DFT results

Formula, Case, Theory, Remark, Result
"monolayer MoS2, with one top S in 16 missing", "reaction H2 → H* + H* (dissociative adsorption), 1.40 nm² cell", r2SCAN+rVV10, a much lower form of the product may exist; a structure isn't fully relaxed; charges from the smooth valence density, "total Bader charge of the atoms that came from the gas (after the step, with any gaseous product gone) -0.30 e"
clean GaP(001)-2×4 with mixed dimers, "reaction Si2H6(g) → SiH3* + SiH3* (dissociative adsorption; SiH3 goes to the Ga atom and SiH3 to the P atom) at the two atoms of one dimer (bare Ga and bare P), 2.36 nm² cell", r2SCAN+rVV10, the path's product lies well above the lowest; charges from the smooth valence density, "Bader charge summed over the atoms from the gas phase, adsorbed products 0.15 e"
"bare, siloxane-bridged (0001) surface of α-quartz SiO2", "reaction SiH2(NEt2)2 → SiH2(NEt2)* + NEt2* (dissociative adsorption), 1.44 nm² surface cell", r2SCAN+rVV10, another bond may react more easily; may be largely strain; charges from the smooth valence density, "Bader charge summed over the atoms from the gas phase, adsorbed products 0.16 e"
fluorinated bixbyite In2O3(111) at 10.1 F/nm², "etch step *InF4 + HCl(g) → *InF4-Cl + H (on 1 F) (HCl splitting its H-Cl bond), 1.78 nm² supercell", r2SCAN+rVV10, "the surface has many forms, and lower ones may exist; charges from the smooth valence density", total Bader charge of the gas-derived atoms at the transition state 0.09 e
clean GaN(10-10) surface, "etch step SOCl2(g) → Cl (on 1 Ga) + SOCl (on 1 Ga and 1 N) (SOCl2 breaking its S-Cl bond), 0.99 nm² supercell", r2SCAN+rVV10, a lower product lies off this path; charges from the smooth valence density, overall Bader (AIM) charge on the atoms of gas-phase origin with the products adsorbed on the surface -0.33 e
"β-Si3N4(0001) (NH2: 6.0 nm⁻², NH: 6.0 nm⁻²)", "etch step (*N)2(*NH)SiCl + HCl(g) → (*N)(*NH)SiCl2 + *NH (HCl breaking the Si-N back bond (to *N)), 1.50 nm² supercell", r2SCAN+rVV10, charges from the smooth valence density, overall Bader (AIM) charge on the atoms of gas-phase origin with the products adsorbed on the surface -0.29 e